Calculated properties

| Crystal | Symmetry | System | Theory | Remark | Result |
|---|---|---|---|---|---|
| [WO₂(C₆H₅O₃)(OH)(H₂O)] in aqueous solution | - | octahedral, singlet, ligand bound by 1 carbonyl O and 1 phenolic O; ligand, in any protonation state: maltolate | B3LYP-D4/C-PCM with 12 explicit outer waters | - | mean bond length from W to the ligand's phenolic O 2.029 Å; mean bond length from W to the ligand's carbonyl O 2.221 Å; mean W–O(oxido) bond length 1.742 Å; average W–OH bond length 1.925 Å; W–water bond distance (avg.) 2.307 Å; nHB donated to outer-shell waters 3 |
| amorphous Ga-Zn oxide (Ga:Zn = 2:1) | - | H atom (neighbours Ga at 1.57 Å (which has 3 O); nearest O at 2.66 and 2.73 Å) at an O vacancy holding one H (charge +1; as H on metal; the missing O was bonded to 2 Ga and 2 Zn; nearest metals Ga at 1.8 Å, Zn at 2.1 Å, Ga at 2.4 Å, Zn at 2.6 Å and Ga at 3.4 Å) | r2SCAN | such values missed their lab check, which had only other elements; a learned potential made the glass | C_Q (e²qQ/h) of ²H 0.077 MHz; asymmetry parameter η of the electric field gradient tensor 0.05 |
| the second intermediate in the aqueous cleavage of the Y-O bond of YF2(H2O)-OY(OH)2(H2O) (a cluster model of Y2O3) by F⁻ | - | 3 further explicit waters, etchant at 1 mol/L, a path on which the metal first binds the new group; at this point: with the bond whole and a new group other than water on the metal | ωB97M-V/SMD//B3LYP-D4 | - | Y(central)–O(leaving) Wiberg index 0.21; partial charge on the central Y from IAO population analysis 1.50 e; intrinsic atomic orbital (IAO) charge of the departing oxygen -0.68 e |
| gas-phase dissociative electron attachment e⁻ + CF3CF=CH2 → CF3 + CH2=CF⁻ | - | parent molecule: 2,3,3,3-tetrafluoropropene | r²SCAN-D4//ωB97X-D3(BJ) | not checked against measurements | reaction threshold energy from thermochemistry at 0 K 2.95 eV |
| RuAl | Pm-3m | free-standing 0.75 nm thick (100) film, 5 atomic layers, both faces Al-terminated, 300 K, current along [010] | PBEsol + non-self-consistent spin-orbit coupling on rescaled r²SCAN geometries | not checked against measurements | width-normalized ballistic conductance at ΔEF = -0.2 eV 6.32 G₀/nm; width-normalized ballistic conductance at ΔEF = -0.1 eV 5.58 G₀/nm; width-normalized ballistic conductance at ΔEF = +0.1 eV 4.60 G₀/nm; width-normalized ballistic conductance at ΔEF = +0.2 eV 4.37 G₀/nm |
| Ti₅Si₃ | P6₃/mcm | vacancy-mediated cobalt diffusion, Ti-substitutional, in a pair with V_Ti, rich limits at Δμi = 0 or zero vacancy formation energy, whichever is reached first, without other compounds | RPBE on r²SCAN geometries | the same calculation in r2SCAN missed its lab check; diffusion in real samples may be far faster | activation energy of diffusion with equilibrium vacancies, Ti-rich 5.06 eV; activation energy of diffusion with equilibrium vacancies, Si-rich 3.86 eV |
| InGaZnO₄ | P2/m | substitutional iron on the gallium site, Ga and Zn ordered in rows, charge 0, spin 5/2, about Cs symmetry, nucleus: O with 1 Ga at 1.87 Å, 2 Zn at 1.98 Å and 1 Fe at 2.17 Å, 2.17 Å from the atom with the most spin | DD-PBE0 on HSE06 geometries | the sign means little, as η is near 1 | e²qQ/h for ¹⁷O -2.59 MHz |
| [VF₅(OH)]− in water | - | geometry: octahedral, multiplicity: 1 | ωB97M-V/SMD//B3LYP-D4 with no outer waters | - | HOMO energy -12.026 eV; E(LUMO) (may correspond to a diffuse state) -2.066 eV; continuum solvation energy -232.9 kJ mol⁻¹; electric dipole moment μ (centre-of-mass origin) 4.36 D |
| single N-for-O substitution in an amorphous oxide with cation composition In:Ga:Zn = 2:1:2 | - | on O site, pre-defect bond distances to Zn/In/In = 1.98/2.08/2.09 Å | r2SCAN | a learned potential made the glass; not checked against measurements, and a related check on crystals missed; a single hole may be bound too weakly; one site in one model | (0/+) charge transition level below the CBM 0.86 eV; (-/0) charge transition level below the CBM 0.23 eV; (0/+) charge transition level above the VBM 0.25 eV; (-/0) charge transition level above the VBM 0.89 eV |
| pristine Ru(0001) | - | HfCl4 adsorbed on a full inhibitor layer of hexafluoroacetylacetone (enol) (bound by Hhfac → C5HO2F6* + ½ H2; 2.5 per nm²), A = 1.57 nm², P = 10 Pa | transition-state theory on optB88-vdW//r²SCAN+rVV10 | not checked against measurements; with estimated vibrations | log10 θeq of the intact molecule at 250 °C, neglecting reactions -8.7 |
| hydroxyl-covered (0001) face of alpha-Al₂O₃ with 15.3 bridged OH groups/nm² | - | band of the bend of OH bonded to two Al and Mo (the 2nd highest in wavenumber of 4 such; one mode per cell) at the reacting site after the step O-H* + MoOCl4 → O-MoOCl3* + HCl, cell area 1.4 nm² | PBEsol | such values missed their lab check in r2SCAN+rVV10; the product may have lower forms | band position (harmonic approximation) 1040 cm-1 |
| In-Ga-O in the amorphous phase (In:Ga at. ratio 1:1) | - | O atom (bonded to 3 Ga; 2.90 Å from the defect) at an O vacancy (charge 0; the missing O was bonded to 1 In and 2 Ga; nearest metals Ga at 1.7 Å, Ga at 1.7 Å, In at 2.5 Å, In at 2.9 Å and Ga at 3.2 Å) | HSE06 on r²SCAN geometries | such values missed their lab check; a learned potential made the glass | C_Q(¹⁷O) 6.02 MHz |